Q: What does PBE+D3(BJ) give for a sheet of HfZrS4 [C2/m] (2 layers)?
A: The ionization potential (IP) is 6.4 eV.